First-principles data

Task: estimate the r2SCAN result for V2AuN in R-3m.
Answer: NN V–N separation 1.99 Å and NN V–Au separation 2.82 Å

Task: estimate the r2SCAN+rVV10 result for Hg2Cr2TiS6 in C2/m.
Answer: NN Cr–S separation 2.37 Å, NN Ti–S separation 2.43 Å and NN Hg–S separation 2.60 Å

Q: What does r2SCAN give for Na₃LuSi₂O₇ in P6₃/m, #176?
A: The NN Si–O separation is 1.61 Å, the NN Lu–O separation is 2.19 Å and the NN Na–O separation is 2.24 Å.

Task: estimate the r2SCAN result for MgPd₅Ga in P4/mmm, #123.
Answer: NN Pd–Ga separation 2.50 Å, NN Mg–Pd separation 2.77 Å and closest Pd–Pd contact distance 2.77 Å

Task: estimate the r2SCAN result for Hf₂FePdSb₂ in I4̄2d, #122.
Answer: NN Fe–Sb separation 2.62 Å, NN Hf–Fe separation 2.64 Å and NN Hf–Pd separation 2.72 Å

Q: What does r2SCAN give for Y₄AgS₂ in Cmcm, #63?
A: The NN Y–S separation is 2.71 Å and the NN Y–Ag separation is 2.97 Å.

Q: What does r2SCAN give for Ce₆BO₆N₃ in P2₁, #4?
A: The NN B–N separation is 1.47 Å and the NN Ce–O separation is 2.29 Å.

Task: estimate the r2SCAN+U result for Na₂Cu₂Si₄O₁₁·2H₂O in P1̄, #2.
Answer: NN H–O separation 0.96 Å, NN Si–O separation 1.59 Å, NN Cu–O separation 1.93 Å and NN Na–O separation 2.32 Å